ωB97M-V//ωB97X-D3(BJ) gives the gas-phase dissociation GeH2(iPr)⁺ → GeH2⁺ (as loosely held pieces) + iPr (remark: not checked against measurements) an energy of dissociation at 0 K of 3.51 eV.
ωB97M-V//ωB97X-D3(BJ) gives the gas-phase dissociation HfCp(NH2)⁻ → HfCp + NH2⁻ (remark: not checked against measurements) an energy of dissociation at 0 K of 4.06 eV.
ωB97M-V//ωB97X-D3(BJ) predicts that the gas-phase dissociation MoMeCl3⁺ → MoMeCl2 + Cl⁺ (remark: not checked against measurements) has an energy of dissociation at 0 K of 8.14 eV.
ωB97M-V//ωB97X-D3(BJ) gives the gas-phase dissociation ZrCp2Cl⁺ → ZrCp2⁺ + Cl (remark: not checked against measurements) an energy of dissociation at 0 K of 4.37 eV.
ωB97M-V//ωB97X-D3(BJ) gives the gas-phase dissociation Fe(OH)(Me-amd)⁻ (rearranged) → Fe(OH)⁻ + Me-amd (Me-amd: N,N'-dimethylacetamidinato) (remark: not checked against measurements) an energy of dissociation at 0 K of 3.11 eV.
ωB97M-V//ωB97X-D3(BJ) predicts that the dissociation of Ta(CF3)Cl4⁺ into TaCl4⁺ and CF3 in the gas phase (remark: not checked against measurements) has an energy of dissociation at 0 K of 0.22 eV.
ωB97M-V//ωB97X-D3(BJ) gives the reaction SnFCl3⁺(g) → SnFCl2(g) + Cl⁺(g) (remark: not checked against measurements) an energy of dissociation at 0 K of 4.97 eV.
ωB97M-V//ωB97X-D3(BJ) predicts that gas-phase elimination of an atomic chlorine anion from NbFCl3⁻ to leave NbFCl2 (remark: not checked against measurements) has an energy of dissociation at 0 K of 2.82 eV.
ωB97M-V//ωB97X-D3(BJ) gives F-atom loss from the weakly bound gas-phase complex TiF4(PH3)⁻ to give TiF3(PH3)⁻ (remark: not checked against measurements) an energy of dissociation at 0 K of 6.39 eV.
ωB97M-V//ωB97X-D3(BJ) predicts that the gas-phase dissociation SiF2(OSiMe3)⁻ → SiF(OSiMe3)⁻ + F (remark: not checked against measurements) has an energy of dissociation at 0 K of 6.60 eV.
ωB97M-V//ωB97X-D3(BJ) predicts that the NCO⁻ + Mg(NCO) fragmentation channel of gas-phase Mg(NCO)2⁻ (remark: not checked against measurements) has an energy of dissociation at 0 K of 2.43 eV.
ωB97M-V//ωB97X-D3(BJ) gives the gas-phase dissociation GaCl2(Me-amd)⁻ (rearranged) → GaCl2⁻ + Me-amd (Me-amd: N,N'-dimethylacetamidinato) (remark: not checked against measurements) an energy of dissociation at 0 K of 1.39 eV.
ωB97M-V//ωB97X-D3(BJ) gives the gas-phase dissociation TaCl4(OSiH3)⁺ → TaCl4⁺ + SiH3O (remark: not checked against measurements) an energy of dissociation at 0 K of 2.03 eV.
ωB97M-V//ωB97X-D3(BJ) predicts that the gas-phase dissociation Se(NH2)(OiPr)⁻ → Se(OiPr)⁻ + NH2 (remark: not checked against measurements) has an energy of dissociation at 0 K of 1.04 eV.
ωB97M-V//ωB97X-D3(BJ) predicts that gas-phase elimination of an atomic hydrogen anion from AlH2(SiH3)⁻ to leave AlH(SiH3) (remark: not checked against measurements) has an energy of dissociation at 0 K of 3.50 eV.
ωB97M-V//ωB97X-D3(BJ) gives TaHCl3⁺ formation from gaseous TaHCl4⁺ by neutral loss of Cl (remark: not checked against measurements) an energy of dissociation at 0 K of 1.63 eV.